First-principles data

1. Nb2W2S5Se3 in P3m1, P substituting for S (site 1 of 5), 1 in 15: PBE+D3(BJ) near-Fermi-level density of states (DOS, window half-width ≈ 0.4 eV) 0.376 states/eV per atom
2. nickel boride (Ni$_2$B) in I4/mcm, C-for-B substitution (CB), 1 of 8 replaced: r2SCAN+rVV10 near-Fermi-level density of states (DOS, window half-width ≈ 0.4 eV) 0.612 states/eV per atom
3. CaFe$_2$PAs in I4mm: r²SCAN near-Fermi-level density of states (DOS, window half-width ≈ 0.4 eV) 0.489 states/eV per atom
4. tin phosphide (SnP$_3$) in R$\bar{3}$m: RPBE+D3 near-Fermi-level density of states (DOS, window half-width ≈ 0.4 eV) 0.221 states/eV per atom
5. AuSb2 in Pa-3: GGA-PBE near-Fermi-level density of states (DOS, window half-width ≈ 0.4 eV) 0.441 states/eV per atom
6. yttrium indium phosphide (Y$_3$InP$_4$) in Pm$\bar{3}$m, neutral antisite Y on the In sublattice (YIn), periodic cell with 32 atoms: LAK near-Fermi-level density of states (DOS, window half-width ≈ 0.4 eV) 0.063 states/eV per atom
7. rhodium platinum boride (Rh$_5$PtB$_6$) in R32: GGA-PBE near-Fermi-level density of states (DOS, window half-width ≈ 0.4 eV) 0.230 states/eV per atom
8. tantalum tungsten silicide (TaWSi$_4$) in C2/m: r2SCAN+rVV10 near-Fermi-level density of states (DOS, window half-width ≈ 0.4 eV) 0.230 states/eV per atom
9. TaWS4 in P-6m2, Nb substituting for W, 1 in 4: PBE+D3(BJ) (remark: doubtful) near-Fermi-level density of states (DOS, window half-width ≈ 0.4 eV) 0.440 states/eV per atom
10. HfMoN$_{5}$Ti$_{2}$Zr in Cm, monoclinic: GGA-PBEsol near-Fermi-level density of states (DOS, window half-width ≈ 0.4 eV) 0.401 states/eV per atom
11. Hf$_3$Zr$_3$C$_5$N in P31m: GGA-PBEsol near-Fermi-level density of states (DOS, window half-width ≈ 0.4 eV) 0.260 states/eV per atom, ΔH$_{mix}$ relative to HfZrN$_2$ (P$\bar{6}$m2) and HfZrC$_2$ (P$\bar{6}$m2) 15.71 meV atom⁻¹
12. intermetallic Ti$_3$Sn in Pm$\bar{3}$m, neutral Ti vacancy (VTi), periodic cell with 32 atoms: GGA-PBEsol near-Fermi-level density of states (DOS, window half-width ≈ 0.4 eV) 1.456 states/eV per atom
13. intermetallic TaFe$_2$ in Fd$\bar{3}$m, neutral antisite Ta on the Fe sublattice (TaFe), periodic cell with 24 atoms: GGA-PBEsol near-Fermi-level density of states (DOS, window half-width ≈ 0.4 eV) 1.276 states/eV per atom, spin polarisation in the vicinity of the Fermi level -8.69 %, largest local spin magnetic moment μ$_{spin}$ 1.053 μ_B
14. titanium palladium silicide (Ti$_3$PdSi$_4$) in Pm: TPSS near-Fermi-level density of states (DOS, window half-width ≈ 0.4 eV) 0.636 states/eV per atom
15. Si7C6Ge in Cm: GGA-PBE near-Fermi-level density of states (DOS, window half-width ≈ 0.4 eV) 0.075 states/eV per atom
16. NbMo$_3$S$_7$Se in P3m1, neutral Mo vacancy (VMo) (site 1 of 3), periodic cell with 36 atoms: PBE+D3(BJ) near-Fermi-level density of states (DOS, window half-width ≈ 0.4 eV) 0.374 states/eV per atom
17. CrB in Cmcm, neutral Cr vacancy, 24-atom cell: r²SCAN near-Fermi-level density of states (DOS, window half-width ≈ 0.4 eV) 0.579 states/eV per atom
18. CrMn2Te3 in P-1, In substituting for Cr, 1 in 4: GGA-PBEsol near-Fermi-level density of states (DOS, window half-width ≈ 0.4 eV) 0.582 states/eV per atom, spin polarisation in the vicinity of the Fermi level -31.97 %, total spin moment m$_s$ of the cell 6.657 μ_B, largest local spin magnetic moment μ$_{spin}$ 3.865 μ_B
19. intermetallic Pt$_6$Au$_5$Zn in P$\bar{6}$m2, Ag-for-Au substitution (AgAu) (site 2 of 3), with 20% silver: LDA+SOC near-Fermi-level density of states (DOS, window half-width ≈ 0.4 eV) 0.515 states/eV per atom
20. ordered Zr$_{0.25}$Ti$_{0.75}$N in Pm$\bar{3}$m, Pb-for-Zr substitution (PbZr), 1 of 4 replaced: r2SCAN+rVV10 near-Fermi-level density of states (DOS, window half-width ≈ 0.4 eV) 0.406 states/eV per atom
21. cerium nickel arsenide (CeNiAs) in P6$_3$/mmc, neutral Ni vacancy (VNi), periodic cell with 24 atoms: GGA-PBE (remark: doubtful) near-Fermi-level density of states (DOS, window half-width ≈ 0.4 eV) 1.713 states/eV per atom, spin polarisation in the vicinity of the Fermi level 60.74 %
22. Mn6Ga2CN in P4/mmm, Cu substituting for Mn (next to 2 N), 8.33% Cu: GGA-PBE near-Fermi-level density of states (DOS, window half-width ≈ 0.4 eV) 0.743 states/eV per atom, spin polarisation in the vicinity of the Fermi level -26.49 %, total spin moment m$_s$ of the cell 14.36 μ_B, largest local spin magnetic moment μ$_{spin}$ 1.844 μ_B
23. tungsten phosphide (WP) in I4$_1$md, neutral P vacancy (VP), periodic cell with 36 atoms: optB88-vdW near-Fermi-level density of states (DOS, window half-width ≈ 0.4 eV) 0.504 states/eV per atom
24. tungsten hafnium oxide (WHfO$_4$) in Pmmm: r²SCAN near-Fermi-level density of states (DOS, window half-width ≈ 0.4 eV) 0.472 states/eV per atom
25. lithium aluminum silicide (LiAlSi) in P4/nmm, Cd-for-Al substitution (CdAl), with 12.5% cadmium: r²SCAN near-Fermi-level density of states (DOS, window half-width ≈ 0.4 eV) 0.148 states/eV per atom
26. TaNb$_2$CN$_2$ in P$\bar{6}$m2, vanadium-for-Nb substitution, 1 of 8 replaced: GGA-PBEsol near-Fermi-level density of states (DOS, window half-width ≈ 0.4 eV) 0.404 states/eV per atom
27. Hf2NbMoN4 in P-6m2, neutral N vacancy (next to 3 Hf and 3 Nb), 32-atom cell: GGA-PBE near-Fermi-level density of states (DOS, window half-width ≈ 0.4 eV) 0.468 states/eV per atom
28. vanadium iron cobalt silicide (VFeCoSi) in F$\bar{4}$3m, neutral antisite Co on the Fe sublattice ($\mathrm{Co_{Fe}}$), periodic cell with 32 atoms: GGA-PBEsol near-Fermi-level density of states (DOS, window half-width ≈ 0.4 eV) 0.697 states/eV per atom, spin polarisation in the vicinity of the Fermi level 54.18 %, total spin moment m$_s$ of the cell 16.37 μ_B, largest local spin magnetic moment μ$_{spin}$ 1.083 μ_B
29. HfN in P63/mmc, neutral H interstitial, 36-atom cell: r²SCAN (remark: doubtful: the average over energy may be far from the value at the Fermi level itself, and can even change the other way) near-Fermi-level density of states (DOS, window half-width ≈ 0.4 eV) 0.213 states/eV per atom
30. Ge3Si2C in Cm, neutral Si vacancy (next to 1 C), 36-atom cell: GGA-PBE near-Fermi-level density of states (DOS, window half-width ≈ 0.4 eV) 0.201 states/eV per atom
31. platinum nickel silicide (Pt$_3$Ni$_5$Si$_8$) in Cm, neutral antisite Si on the Ni sublattice (SiNi) (site 2 of 4), periodic cell with 32 atoms: r²SCAN near-Fermi-level density of states (DOS, window half-width ≈ 0.4 eV) 0.285 states/eV per atom
32. 1T-TiSe2 in P-3m1: PBE+D3(BJ) near-Fermi-level density of states (DOS, window half-width ≈ 0.4 eV) 0.330 states/eV per atom